Calculated properties

Task: estimate the r2SCAN meta-GGA result for L21 MnCo2As.
Answer: bulk elastic modulus 197 GPa

Q: What does r2SCAN meta-GGA give for WNiPt (Pmmn)?
A: The bulk elastic modulus is 292 GPa.

Q: What does r2SCAN meta-GGA give for Hf6Ga2Pb3C3 (R-3m)?
A: The bulk elastic modulus is 107 GPa.

Q: What does r2SCAN+rVV10 give for orthorhombic VMnP (Pnma)?
A: The bulk elastic modulus is 189 GPa.

Q: What does r2SCAN meta-GGA give for orthorhombic ZnPt3O6 (Cmmm)?
A: The bulk elastic modulus is 221 GPa.

Task: estimate the r2SCAN meta-GGA result for Bi5Ir2O12 (C2/m).
Answer: bulk elastic modulus 121 GPa

Q: What does r2SCAN+rVV10 give for orthorhombic Ba7Ag2Bi (Cmc21)?
A: The bulk elastic modulus is 16 GPa.

Task: estimate the r2SCAN meta-GGA result for monoclinic Cu2HgGeSeS3 (Cm).
Answer: bulk elastic modulus 73 GPa

Task: estimate the DFT (PBEsol) result for rhombohedral SnGeO3 (R-3).
Answer: bulk elastic modulus 39 GPa

Task: estimate the r2SCAN meta-GGA result for Li8Al2S7 (P-1).
Answer: bulk elastic modulus 34 GPa

Q: What does r2SCAN meta-GGA give for trigonal CsSc2ThAsTe3 (P-3m1)?
A: The bulk elastic modulus is 47 GPa.

Task: estimate the r2SCAN meta-GGA result for hexagonal Zr15WN16 (P-6m2).
Answer: bulk elastic modulus 265 GPa

Q: What does r2SCAN+U give for NiV2O6 (C2/c)?
A: The bulk elastic modulus is 71 GPa.

Task: estimate the r2SCAN meta-GGA result for triclinic CrZr15O7N17 (P1).
Answer: bulk elastic modulus 200 GPa

Q: What does r2SCAN meta-GGA give for orthorhombic Na2B5C2N3 (C2221)?
A: The bulk elastic modulus is 111 GPa.

Task: estimate the r2SCAN meta-GGA result for trigonal NaTi9Ta4NS25 (P3).
Answer: bulk elastic modulus 23 GPa

Task: estimate the r2SCAN meta-GGA result for InGa2Al3As6 (C222).
Answer: bulk elastic modulus 71 GPa

Task: estimate the r2SCAN meta-GGA result for rhombohedral HfTi4N5 (R-3m).
Answer: bulk elastic modulus 286 GPa

Task: estimate the r2SCAN meta-GGA result for tetragonal Au3InSb2 (I4/mmm).
Answer: bulk elastic modulus 79 GPa

Task: estimate the r2SCAN meta-GGA result for Sr3Sc4O9 (R3).
Answer: bulk elastic modulus 136 GPa

Task: estimate the r2SCAN meta-GGA result for monoclinic CuTh2Nb3O12 (C2/c).
Answer: bulk elastic modulus 107 GPa

Q: What does r2SCAN meta-GGA give for Mg2AgIn (P4/mmm)?
A: The bulk elastic modulus is 54 GPa.

Task: estimate the DFT (PBEsol) result for monoclinic K2Y2PtTiO8 (P21).
Answer: bulk elastic modulus 102 GPa

Task: estimate the r2SCAN meta-GGA result for hexagonal Nb5NiGe3 (P63/mcm).
Answer: bulk elastic modulus 193 GPa